Calculated properties

Y4MgRh5 (P4/mmm)
functional: DFT-r2SCAN
Re ε_r at 633 nm wavelength: -5.2
imaginary part of the dielectric function at 633 nm: 11

BaCaPtGa (Amm2)
functional: DFT-r2SCAN
Re ε_r at 633 nm wavelength: -2.1
imaginary part of the dielectric function at 633 nm: 14

La₂Pt₄AgAl₃ (P-4m2, no. 115)
functional: DFT-r2SCAN
Re ε_r at 633 nm wavelength: -5.6
imaginary part of the dielectric function at 633 nm: 14

CaTiRh (P4/nmm, no. 129)
functional: DFT-r2SCAN
Re ε_r at 633 nm wavelength: -1.0
imaginary part of the dielectric function at 633 nm: 11

La6MgAg5 (Immm)
functional: DFT-r2SCAN
Re ε_r at 633 nm wavelength: -4.0
imaginary part of the dielectric function at 633 nm: 12

YZrSi2 (Pmc21)
functional: DFT-r2SCAN
Re ε_r at 633 nm wavelength: 4.7
imaginary part of the dielectric function at 633 nm: 16

Ag15InAl4 (P4/mmm)
functional: DFT-r2SCAN
Re ε_r at 633 nm wavelength: -18
imaginary part of the dielectric function at 633 nm: 13

Ti₃AsN (Cmcm, no. 63)
functional: DFT-r2SCAN
Re ε_r at 633 nm wavelength: -2.1
imaginary part of the dielectric function at 633 nm: 21

La₃Sc₂Se₇ (C2/m, no. 12)
functional: r²SCAN+rVV10
Re ε_r at 633 nm wavelength: 7.8
imaginary part of the dielectric function at 633 nm: 0.53

Y3Pd7Au2 (R-3m)
functional: DFT-r2SCAN
Re ε_r at 633 nm wavelength: -4.4
imaginary part of the dielectric function at 633 nm: 20

La₄ON₃ (Cmmm, no. 65)
functional: DFT-r2SCAN
Re ε_r at 633 nm wavelength: 3.8
imaginary part of the dielectric function at 633 nm: 1.6

NdOs₂B₂ (Fddd, no. 70)
functional: DFT-r2SCAN
Re ε_r at 633 nm wavelength: 5.6
imaginary part of the dielectric function at 633 nm: 25

PrPd₂Si₂ (I4/mmm, no. 139)
functional: DFT-r2SCAN
Re ε_r at 633 nm wavelength: -4.0
imaginary part of the dielectric function at 633 nm: 8.9

Ca3AgAu4 (P4/mmm)
functional: DFT-r2SCAN
Re ε_r at 633 nm wavelength: -8.7
imaginary part of the dielectric function at 633 nm: 15

YRh₂Ge₂ (I4/mmm, no. 139)
functional: DFT-r2SCAN
Re ε_r at 633 nm wavelength: -0.62
imaginary part of the dielectric function at 633 nm: 16

Sr₃Pt₇Cu₂ (R-3m, no. 166)
functional: DFT-r2SCAN
Re ε_r at 633 nm wavelength: -6.4
imaginary part of the dielectric function at 633 nm: 23

Hf6IrSe2 (P-62m)
functional: DFT-r2SCAN
Re ε_r at 633 nm wavelength: -3.7
imaginary part of the dielectric function at 633 nm: 27

ZrRhGe (P-62m, no. 189)
functional: DFT-r2SCAN
Re ε_r at 633 nm wavelength: 8.2
imaginary part of the dielectric function at 633 nm: 20

Fe₃Ge (Pmmn, no. 59)
functional: DFT-r2SCAN
Re ε_r at 633 nm wavelength: -2.2
imaginary part of the dielectric function at 633 nm: 19

Zr3AgN (Cmcm)
functional: DFT-r2SCAN
Re ε_r at 633 nm wavelength: -0.51
imaginary part of the dielectric function at 633 nm: 22

Pd21Sn2P6 (Fm-3m)
functional: DFT-r2SCAN
Re ε_r at 633 nm wavelength: -4.8
imaginary part of the dielectric function at 633 nm: 20

Ag₅Zn₆ (Immm, no. 71)
functional: DFT-r2SCAN
Re ε_r at 633 nm wavelength: -17
imaginary part of the dielectric function at 633 nm: 11

Nb₂W₃ (I4/mmm, no. 139)
functional: DFT-r2SCAN
Re ε_r at 633 nm wavelength: -2.9
imaginary part of the dielectric function at 633 nm: 25

SrMgAg₂Au₄ (R-3m, no. 166)
functional: DFT-r2SCAN
Re ε_r at 633 nm wavelength: -14
imaginary part of the dielectric function at 633 nm: 14

GdNiSb₂ (P4/nmm, no. 129)
functional: DFT-r2SCAN
Re ε_r at 633 nm wavelength: -2.3
imaginary part of the dielectric function at 633 nm: 11

ordered VW₀.₅Mo₀.₅ (P4/mmm, no. 123)
functional: DFT-r2SCAN
Re ε_r at 633 nm wavelength: -0.05
imaginary part of the dielectric function at 633 nm: 27

Sr₂PtZn₄Ge₃ (P-4m2, no. 115)
functional: DFT-r2SCAN
Re ε_r at 633 nm wavelength: 7.4
imaginary part of the dielectric function at 633 nm: 21

VNiRuRh (Pmmm, no. 47)
functional: DFT-r2SCAN
Re ε_r at 633 nm wavelength: -16
imaginary part of the dielectric function at 633 nm: 53

NaAuGa₃ (I4mm, no. 107)
functional: DFT-r2SCAN
Re ε_r at 633 nm wavelength: -16
imaginary part of the dielectric function at 633 nm: 21

CoRuAl₂ (P4/mmm, no. 123)
functional: DFT-r2SCAN
Re ε_r at 633 nm wavelength: 4.5
imaginary part of the dielectric function at 633 nm: 15

full-Heusler Co₂MnAl
functional: DFT-r2SCAN
Re ε_r at 633 nm wavelength: 12
imaginary part of the dielectric function at 633 nm: 16

bcc antimony
functional: r²SCAN+rVV10
Re ε_r at 633 nm wavelength: -43
imaginary part of the dielectric function at 633 nm: 30